mBEEF predicts that a neutral Pd vacancy (site 2 of 2) in InPd3Nb12 (Pmmm) (32 atoms/cell) has a density of states within about 0.4 eV of the Fermi level of 1.065 states/eV per atom.

PBEsol predicts that Co2WSi2 (I4/mmm) has a density of states within about 0.4 eV of the Fermi level of 0.725 states/eV per atom.

HISS predicts that Mg8Hf3ZrPb4 (I4/mmm) has a density of states within about 0.4 eV of the Fermi level of 0.369 states/eV per atom and an energy of mixing from Mg2HfPb and Mg2ZrPb in the P4/mmm structure of -1.113 meV/atom.

r2SCAN predicts that In substituting for Si in Fe2Si (P-3m1) (1 in 12) (remark: doubtful) has a density of states within about 0.4 eV of the Fermi level of 0.546 states/eV per atom, a spin polarisation near the Fermi level of -6.45 %, a net spin moment of the cell of 36.6 μB and a largest spin moment on one atom of 2.769 μB.

r2SCAN+SOC gives an Al-for-Sc substitution in Ru2BiScO6 (R3) (1 out of 4) (remark: doubtful: the average over energy may be far from the value at the Fermi level itself, and can even change the other way) a density of states within about 0.4 eV of the Fermi level of 0.613 states/eV per atom.

r2SCAN+rVV10 gives a neutral Fe-on-Ca antisite in FeCa6N5 (P6_3/mcm) (24 atoms/cell) (remark: doubtful: the cells may differ in a second way, such as a distortion that only some of them made, so their differences needn't come from the stated change) a density of states within about 0.4 eV of the Fermi level of 0.156 states/eV per atom.

rev-vdW-DF2 predicts that Pt2SnTiSe8 (C2/m) has a density of states within about 0.4 eV of the Fermi level of 0.286 states/eV per atom.

HSE06 predicts that a Pb-for-Al substitution (5-fold site) in Al3Ag2La2 (C2/m) (1 out of 12) has a density of states within about 0.4 eV of the Fermi level of 0.484 states/eV per atom.

vdW-DF-C09 predicts that a Pt-for-Ni substitution (site 3 of 3) in Ni5Pd (P-3m1) (Pt doping level: 20%) has a density of states within about 0.4 eV of the Fermi level of 1.514 states/eV per atom, a spin polarisation near the Fermi level of -56.02 %, a net spin moment of the cell of 3.156 μB and a largest spin moment on one atom of 0.730 μB.

r2SCAN predicts that RhTaSi (Pnma) has a density of states within about 0.4 eV of the Fermi level of 0.297 states/eV per atom.

r2SCAN gives SnRh6Mo (P4/mmm) a density of states within about 0.4 eV of the Fermi level of 0.671 states/eV per atom.

HSE06 predicts that PtCo2Fe9 (P4/mmm) has a density of states within about 0.4 eV of the Fermi level of 0.322 states/eV per atom, a spin polarisation near the Fermi level of -35.92 % and a largest spin moment on one atom of 3.203 μB.

BLYP predicts that ZnZr8N4 (P-1) has a density of states within about 0.4 eV of the Fermi level of 0.627 states/eV per atom.

HSE06 gives a neutral Au vacancy in Zn5Au2Ir (C2/m) (32 atoms/cell) a density of states within about 0.4 eV of the Fermi level of 0.239 states/eV per atom.

r2SCAN gives a neutral Zn-on-Ti antisite (site 2 of 3) in Ti5MoZn4 (P4/mmm) (40-atom cell) a density of states within about 0.4 eV of the Fermi level of 0.778 states/eV per atom.

r2SCAN gives Mg substituting for Hf in Hf2S (P63/mmc) (1 in 16) a density of states within about 0.4 eV of the Fermi level of 0.300 states/eV per atom.

PBEsol gives CdAg2SiSe2Te2 (Fmm2) a density of states within about 0.4 eV of the Fermi level of 0.088 states/eV per atom.

LDA gives Sn3In3Y10 (P-62m) a density of states within about 0.4 eV of the Fermi level of 0.931 states/eV per atom.

BEEF-vdW gives a Sb-for-Sn substitution (next to 6 S) in SnNbS3Se (P3m1) (1 out of 6) a density of states within about 0.4 eV of the Fermi level of 0.416 states/eV per atom.

HSE06 gives Zn2RhTa (P4mm) a density of states within about 0.4 eV of the Fermi level of 0.264 states/eV per atom.

optPBE-vdW gives Ir11PdSc3La6Sb9 (C222) a density of states within about 0.4 eV of the Fermi level of 0.665 states/eV per atom.

r2SCAN predicts that Nb3Ru (Fm-3m) has a density of states within about 0.4 eV of the Fermi level of 0.597 states/eV per atom.

HSE06 predicts that Sn4Cu3AgCa2 (C222) has a density of states within about 0.4 eV of the Fermi level of 0.321 states/eV per atom.

PBEsol gives AlNiSc (P31m) a density of states within about 0.4 eV of the Fermi level of 0.711 states/eV per atom.